Q: What does HSE06 hybrid DFT give for tetragonal CaMgSn (space group P4/nmm)?
A: The calculated band gap is 0.1 eV.

Q: What does DFT (PBEsol) give for cubic Li₂CaSi (space group Fm3̄m)?
A: The volume per atom is 17 Å^3/atom.

Q: What does r2SCANh give for monoclinic NiCr₂S₄ (space group C2/m)?
A: The r2SCANh band gap is 1.39 eV and the minimum direct gap minus fundamental gap from r2SCANh is 0.14 eV.

Q: What does r2SCAN, from the optical spectrum give for trigonal indium antimony telluride (space group P3̄m1)?
A: The intraband plasma energy ħω_p is 5.63 eV.

Task: estimate the r2SCAN+rVV10 result for rhombohedral Tl₃POS₃ (space group R3m).
Answer: total magnetic moment per atom 0.0 μ_B/atom

Task: estimate the HSE06 hybrid DFT result for monoclinic Ba₂BiTaO₆ (space group C2/m).
Answer: total magnetic moment per atom 0.0 μ_B/atom

Q: What does r2SCAN meta-GGA give for orthorhombic BCN (space group Amm2)?
A: The volume per atom is 9 Å^3/atom.

Task: estimate the rev-vdW-DF2 result for rhombohedral CuI (space group R-3m).
Answer: calculated minimum direct band gap 1.52 eV
Experiment gives CuI (γ, F-43m) a band gap of 3.1 eV (direct).

Task: estimate the HSE06 hybrid DFT result for orthorhombic NaScO₂ (space group Cmme).
Answer: calculated band gap 5.5 eV

Task: estimate the PBEsol, quasi-harmonic to first order result for orthorhombic ErMgGa₃ (space group Imma).
Answer: mean linear thermal expansivity at 300 K calculated with the PBEsol functional 18.5 ppm/°C, average Grüneisen parameter at 300 K (PBEsol) 1.83 and αV BT (300 K, PBEsol) 3.92 MPa/K

Task: estimate the r2SCAN+rVV10 result for tetragonal Rb₂NiCl₆ (space group I4/mmm).
Answer: volume per atom 25 Å^3/atom

Task: estimate the r2SCAN+rVV10 result for tetragonal CaCu₂Si₂ (space group I4/mmm).
Answer: hyperbolic bandwidth 0.00 eV, chroma C* 6, L* value 66, a* 4, CIELAB yellow-blue coordinate b* -4 and smallest principal plasma frequency ħω_p 5.62 eV

Task: estimate the r2SCAN meta-GGA result for LiCa2AgAs2 (space group Pmc21).
Answer: average electron effective mass 0.53 m0

Q: What does r2SCAN meta-GGA give for tetragonal CeNiBN (space group P4/nmm)?
A: The heat of formation is -1.1 eV/atom.

Q: What does r2SCAN meta-GGA give for rhombohedral Li₅Mg₃Pd₅Ge₅ (space group R3m)?
A: The principal plasma energy ratio ħω_p,mid/ħω_p,max is 1.

Q: What does r2SCAN meta-GGA give for willemite-II trisilicon tetranitride (space group I4̄3d)?
A: The heat of formation is -1.2 eV/atom.
When Si3N4 (β, P63) is measured, the formation enthalpy is -852 kJ/mol.

Task: estimate the r2SCAN+rVV10 result for cubic CsSnCl3 (space group Pm-3m) (remark: without LO-TO splitting).
Answer: ω_max(Γ) 77 cm-1

Q: What does the learned potential PET-MAD give for orthorhombic ordered Rb₀.₂₅Li₀.₇₅Cl (space group Pmmm)?
A: The energy of the lowest competing structure found relative to the crystal (both relaxed with a machine-learned potential only) is -31 meV/atom.

Task: estimate the QSGW with the vertex result for trigonal KGe₂H (space group P3m1).
Answer: quasiparticle band gap from QSGW including vertex corrections 1.50 eV and smallest direct gap in vertex-corrected quasiparticle self-consistent GW 1.50 eV

Task: estimate the r2SCAN meta-GGA result for tetragonal Fe₂BeSi (space group P4/mmm).
Answer: heat of formation -0.1 eV/atom

Task: estimate the r2SCAN+D4 result for orthorhombic titanium(IV) oxysulfate (space group Cmcm).
Answer: heat of formation -2.3 eV/atom
In the lab, TiO(SO4) (phase not stated) shows a formation enthalpy of -1637 kJ/mol (298 K).

Q: What does r2SCAN meta-GGA give for cubic SrAgAl (space group P2₁3)?
A: The total magnetic moment per atom is 0.0 μ_B/atom.

Q: What does r2SCANh give for KFeS2 (space group C2/c)?
A: The r2SCANh band gap is 2.23 eV and the minimum direct gap minus fundamental gap from r2SCANh is 0.17 eV.
Experiment gives KFeS2 (C2/c) a band gap of 0.35 eV.

Q: What does r2SCAN+rVV10 give for Lu3AgSiSe7 (space group P63)?
A: The total magnetic moment per atom is 0.0 μ_B/atom.

Task: estimate the r2SCAN+rVV10 result for trigonal CaSn₂Br₆ (space group P3̄1m).
Answer: total magnetic moment per atom 0.0 μ_B/atom

Task: estimate the r2SCAN+rVV10 result for Li2YS2 (space group P-3m1).
Answer: volumetric mass density 3.18 g/cm³, E_compound − E_competing phases 77 meV/atom, cohesive energy Ec 4.50 eV/atom and Fermi-level density of states 0.28 per eV per atom

Q: What does DD-r2SCANH with spin-orbit coupling give for monoclinic Cs₄PbO₃ (space group P2₁)?
A: The lowest direct band-to-band transition energy minus band gap in DD-r2SCANH is 0.03 eV.

Task: estimate the r2SCAN meta-GGA result for hexagonal Li₅Cd (space group P6̄2m).
Answer: heat of formation -0.1 eV/atom

Task: estimate the r2SCAN meta-GGA result for monoclinic Lu₂MoO₆ (space group C2/c).
Answer: heat of formation -3.2 eV/atom

Q: What does r2SCAN meta-GGA give for rhombohedral KTmS₂ (space group R3̄m) (temperature: 300)?
A: The largest principal value of the r2SCAN BTE lattice thermal conductivity tensor at 300 K is 6.03 W m-1 K-1, the isotopically pure average lattice thermal conductivity at 300 K (r2SCAN, BTE) is 4.98 W m-1 K-1, the r2SCAN BTE 4ph share of heat-carrying phonon scattering at T = 300 K is 7 % and the phonon mean free path at which the normalized cumulative κL reaches 0.5 (BTE with r2SCAN, T = 300 K) is 27.3 nm.

Q: What does r2SCAN+rVV10, from the Fermi surface give for orthorhombic K₃Pd₂AuH₇ (space group Pmmm)?
A: The average plasma frequency ωp is 4.94 eV.

Task: estimate the r2SCAN+rVV10 result for beta-LuAlB₄.
Answer: total magnetic moment per atom 0.0 μ_B/atom